Simulation summary

* zinc-blende AlAs (space group F-43m), (110) surface, 8.1 Å film: GGA-PBEsol ionization potential 5.40 eV; vs measured: AlAs (F-43m): ionisation energy 6 eV
* 3C-SiC (space group F-43m), (110) surface, 9.3 Å film, hydrogen-capped: PBE+D3(BJ) ionization potential 5.09 eV
* Mg<sub>3</sub>STe<sub>2</sub> (space group P3m1, trigonal), (11-20) facet, 4.4 Å thick: PBE+D4 ionization potential 5.92 eV
* HfSSe (space group P3m1), sheet, 5 layers: DFT-LDA (remark: doubtful) ionization potential 5.78 eV
* GeAsSe (space group Pnna, orthorhombic), 2D form, layer count 1: PBE+D3(BJ) ionization potential 5.65 eV
* monoclinic ZrO<sub>2</sub>, (010) facet, 7.9 Å thick: PBE0@PBE ionization potential 5.29 eV
* gold oxide (Au<sub>2</sub>O<sub>3</sub>) (space group Fdd2, orthorhombic), (010) facet, 9.6 Å thick: r2SCAN meta-GGA ionization potential 6.72 eV
* magnesium oxide (MgO) (space group Fm-3m, cubic), (110) facet, 12.0 Å thick: GGA-PBEsol ionization potential 4.70 eV; vs measured: MgO (Fm-3m): ionisation energy 9.1 eV (UPS)
* InSbSeTe2 (space group R3m), sheet, 1 layer: rVV10+SOC (remark: doubtful) ionization potential 5.19 eV
* ZnMg<sub>2</sub>Si<sub>3</sub>N<sub>6</sub> (space group Cm, monoclinic), (010) facet, 9.2 Å thick: HSE06@PBE ionization potential 5.73 eV
* CuPt-ordered GaAs<sub>0.5</sub>Sb<sub>0.5</sub> (space group R3m, rhombohedral), (11-20) facet, 4.2 Å thick: GGA-PBEsol ionization potential 5.06 eV
* ordered Sc<sub>0.25</sub>Ga<sub>0.25</sub>Al<sub>0.5</sub>N (space group P4mm, tetragonal), (110) facet, 4.3 Å thick: GGA-PBE ionization potential 4.16 eV
* SnSi<sub>2</sub>Ge<sub>3</sub> (space group I-4m2, tetragonal), (100) facet, 4.0 Å slab, dangling bonds saturated with H: GGA-PBEsol ionization potential 4.67 eV
* SnSSe (space group C2/m, monoclinic), 2D form, 2-layer: rev-vdW-DF2 ionization potential 6.32 eV
* PtSTe (space group P3m1, trigonal), (11-20) facet, 3.8 Å thick: GGA-PBE ionization potential 4.71 eV
* ordered MoSe<sub>0.5</sub>Te<sub>1.5</sub> (space group Pmn2<sub>1</sub>, orthorhombic), 2D form, 2-layer: r²SCAN+rVV10 (remark: doubtful) ionization potential 4.72 eV
* gallium sulfide (Ga<sub>2</sub>S<sub>3</sub>) (space group Imm2, orthorhombic), (100) facet, 3.6 Å thick: DFT-LDA ionization potential 6.40 eV
* HfSiO<sub>4</sub> (space group F-43m, cubic), (110) facet, 8.7 Å thick: vdW-DF-cx ionization potential 5.67 eV
* ordered SnS<sub>0.25</sub>Se<sub>1.75</sub> (space group Pm, monoclinic), 2D form, 2-layer: HSE06 hybrid DFT (remark: doubtful) ionization potential 6.54 eV
* barium phosphide (Ba<sub>3</sub>P<sub>4</sub>) (space group Fdd2, orthorhombic), (010) facet, 18.3 Å thick: PBE+D4 ionization potential 2.75 eV
* AlIn<sub>2</sub>Sb<sub>2</sub>As (space group Imm2, orthorhombic), (010) facet, 19.9 Å thick: GGA-PBEsol ionization potential 4.59 eV
* rock-salt PbSe (space group Fm-3m), (001) surface, 12.4 Å film: SCAN ionization potential 4.64 eV
* molybdenum sulfide (MoS<sub>2</sub>), P at the S position in a sheet, 7.14% P doping: HSE06 hybrid DFT (remark: doubtful) ionization potential 6.23 eV
* ordered Ga<sub>0.6</sub>Al<sub>0.4</sub>P (space group R3m, rhombohedral), (11-20) facet, 5.8 Å thick: HSE06+D3(BJ) ionization potential 6.02 eV
* Mg-Ti-Ni-Bi compound MgTiNi<sub>2</sub>Bi<sub>2</sub> (space group R3m, rhombohedral), (11-20) facet, 8.6 Å thick: PW91 ionization potential 4.15 eV
* rutile MnF<sub>2</sub>, (001) facet, 6.6 Å thick: WC (remark: not the ground state) ionization potential 4.52 eV
* sodium bismuth sulfide (NaBiS<sub>2</sub>) (space group R-3m, rhombohedral), (11-20) facet, 6.1 Å thick: HSE06 hybrid DFT ionization potential 4.91 eV
* hexagonal GaTe (space group P6<sub>3</sub>/mmc, hexagonal), 2D form, 4-layer: PBE+D3 ionization potential 4.58 eV; vs measured: GaTe (C2/m): ionisation energy 4.95 eV
* ScInN2 (space group R-3m), (11-20) surface, 8.2 Å film: r2SCAN meta-GGA ionization potential 4.02 eV
* Si<sub>3</sub>H, 2D form: r2SCAN meta-GGA ionization potential 4.77 eV
* yttrium scandium indium nitride (YSc<sub>2</sub>InN<sub>4</sub>) (space group I-4m2, tetragonal), (100) facet, 9.2 Å thick: GGA-PBEsol ionization potential 3.77 eV
* GeSnO4 (space group Cmmm), (010) surface, 6.6 Å film: vdW-DF ionization potential 7.71 eV